## SnZr2Ge2Te (Cmcm)
r2SCAN results
density: 7.39 g/cm³
cohesive energy: 4.75 eV/atom
states at Fermi level: 0.244 per eV per atom

## Lu3Ni7B2 (P63/mmc), (0001) surface, no spin
r2SCAN results
surface energy: 1.9 J/m²

## Fe4HfSc(331) slab (F-43m)
r2SCAN results
surface energy: 2.5 J/m²

## BaAg2GeSeS3 (Cm)
r2SCAN results
density: 5.10 g/cm³
energy above competing phases: 6 meV/atom
cohesive energy: 3.78 eV/atom

## Co4Zr3Si4 (I4/mmm)
LDA results
shear modulus: 115 GPa
Young's modulus: 290 GPa

## V3Al3O8 (R-3m), neutral O vacancy
r2SCAN results
change of the net moment by a vacancy: 0.08 μB

## PbAl3CdAs5 (P1), start: r²SCAN
GW (G₀W₀@r²SCAN) results
calculated band gap: 1.3 eV

## AgAu2ScGa2O6 (C2/m)
r2SCAN results
formation energy: -1.7 eV per atom

## Hf12Zn8N9 (P3), without spin polarization
r2SCAN results
density: 11.74 g/cm³
cohesive energy: 5.71 eV/atom
states at Fermi level: 0.458 per eV per atom

## Al2IrSc (Fm-3m)
r²SCAN+rVV10 results
net magnetic moment: 0.0 μB per atom

## CaNiC2O6 (R-3)
r²SCAN+U+rVV10 results
bulk modulus: 114 GPa

## Ca5N3 (C2/m), (100) surface
r2SCAN results
remark: on (100), C next to Ca, H to N
energy of CH4's fragments side by side in r2SCAN: -1.15 eV